DFT results

Crystal & Symmetry & Case & Functional & Remark & Result \\
\hline
C54 TiSi$_{2}$ & - & vacancy-assisted diffusion of substitutional P on Si sites, path: the lowest for long-range travel along one line & r2SCAN & not checked against measurements & migration barrier 0.91 eV \\
tungsten (110) surface with adsorbed CO & - & lateral cell area: 1.14 nm² & r2SCAN+rVV10//rev-vdW-DF2 & - & E$_{ads}$ per adsorbate at 0.9 nm⁻² (average, negative = bound) -2.33 eV; E$_{ads}$ per adsorbate at 3.5 nm⁻² (average, negative = bound) -2.35 eV; E$_{ads}$ per adsorbate at 5.3 nm⁻² (average, negative = bound) -2.24 eV; E$_{ads}$ per adsorbate at 7.0 nm⁻² (average, negative = bound) -2.20 eV; E$_{ads}$ per adsorbate at 8.8 nm⁻² (average, negative = bound) -2.14 eV; E$_{ads}$ per adsorbate at 10.5 nm⁻² (average, negative = bound) -2.13 eV \\
TiN(100) (clean surface) & - & reaction Ru(tmm)(CO)3 → Ru(tmm)(CO)2* + CO* (Ru(tmm)(CO)3 = tricarbonyl(trimethylenemethane)ruthenium) at a full inhibitor layer of butanal (bound by butanal → C4H7O* + ½ H2; 5.6 per nm²), less one molecule per cell,, slab cell with a surface area of 1.78 nm² & r2SCAN+rVV10 & not checked against measurements & apparent activation energy relative to the separated reactants 1.90 eV; activation energy from the adsorbed state 2.48 eV; inhibitor-induced shift in transition-state energy (inhibited minus uninhibited surface, each at its best site) 2.67 eV; energy of the adsorbed products relative to the separated reactants 0.63 eV \\
gas-phase oxidative addition CuCp + Si2H6 → Cu(SiH3)2Cp & - & - & ωB97M-V//ωB97X-D3(BJ) & this method missed its lab check on activation energies & enthalpy barrier at 298 K with respect to the free reactants on the singlet potential energy surface -80.9 kJ mol⁻¹ \\
Lu$_{4}$Ru$_{7}$Ge$_{6}$ & Im$\bar{3}$m & r2SCAN-optimized geometry & LAK & - & ρ₀λ figure of merit in the constant-mean-free-path approximation 24.9 ×10⁻¹⁶ Ω m² \\
F_O in amorphous In-Ga-Zn-O (In:Ga:Zn = 2:1:1) & - & O site, original bond lengths 1.79 Å (Ga), 1.93 Å (Zn), 2.08 Å (In) & HSE06 & a learned potential made the glass; not checked against measurements; one site in one model & transition level ε(+1/-1) measured down from the CBM -1.30 eV \\
gas-phase reaction SiH(CH$_{3}$)$_{3}$ + HI → SiHI(CH$_{3}$)$_{2}$ + CH$_{4}$ & - & - & ωB97X-D3(BJ) & - & length of the new silicon–iodine bond in the first reaction product 2.44 Å; MBO(Si–I) for the new bond in the first product 1.09; partial atomic charge (Hirshfeld) on Si in product 1 0.33 e; length of the newly formed H–C bond in the second product 1.10 Å; Mayer bond order of the new H-C bond in the second product 1.00 \\
amorphous SiO2 with 4.1 OH per nm² & - & reaction O-[C3H9Si]* + HfCl4 → O-HfCl3* + [C3H9Si]Cl at a full inhibitor layer of (dimethylamino)trimethylsilane (bound by SiMe3(NMe2) + H* → SiC3H9* + C2H7N; 2.8 per nm²), 1.45 nm² cell & ωB97M-V//r2SCAN+rVV10 & not checked against measurements; one patch of a glass that a learned potential made; the slab has a lower form & apparent activation energy relative to the separated reactants 0.56 eV; activation energy from the adsorbed state 1.18 eV; energy of the adsorbed products relative to the separated reactants -1.15 eV; reaction energy from the separated reactants to the separated products -0.32 eV \\
Si(100)-(2×1) passivated with one H per dimer atom (two per dimer) & - & etch step (*Si)2SiF2 + HF(g) + H2O(g) → (*Si)SiF3 + *SiH + H2O(g) (HF breaking the Si-Si back bond, with H2O as the proton's relay; once the site has reacted with 1 HF), A = 1.18 nm² per surface cell & ωB97M-V//r2SCAN+rVV10 & r2SCAN+rVV10 missed its lab check on barriers & activation barrier relative to the adsorbed state 1.48 eV; E$_{TS}$ relative to the separated reactants 0.68 eV; reverse activation barrier relative to the adsorbed products 2.14 eV \\
otherwise H-terminated GaN(0001) slab with its in-plane lattice constants strained by +1.5% & - & reaction CH3* + H* → CH4(g) (recombinative desorption) at two neighbouring top atoms (Ga-CH3 and Ga-H), fractional H surface coverage 0.75, slab supercell with 1.08 nm² surface area per side & r2SCAN+rVV10 & not checked against measurements & reaction energy including product desorption 2.09 eV; pre-desorption reaction energy (to adsorbed products) 1.95 eV; desorption energy of the gaseous product 0.15 eV \\
4H-SiC & P63mc & interstitial H next to interstitial N, 4H polytype, charge +1, spin 1/2, about Cs symmetry, nucleus: Si with 1 N at 1.75 Å and 3 C at 1.84 to 1.88 Å, 1.75 Å from the atom with the most spin & DD-PBE0 on HSE06 geometries & the isotropic part lacks core polarization & ²⁹Si a$_{iso}$ 15.4 MHz; axial component b of the ²⁹Si hyperfine tensor (A∥ = a + 2b) 0.26 MHz \\
wz-Al$_{0.67}$Sc$_{0.33}$N with a cation-site Ga concentration of 16.7% & - & 0 GPa, Al$_{24}$Sc$_{16}$Ga$_{8}$N$_{48}$ quasirandom supercell, single configuration, one polar domain & HSE06 & not checked against measurements & 33 component of the piezoelectric stress tensor e 2.31 C m⁻²; 31 component of the piezoelectric stress tensor e -0.69 C m⁻²; 15 component of the piezoelectric stress tensor e -0.24 C m⁻²; thin-film piezoelectric stress constant e31,f (clamped) -2.08 C m⁻² \\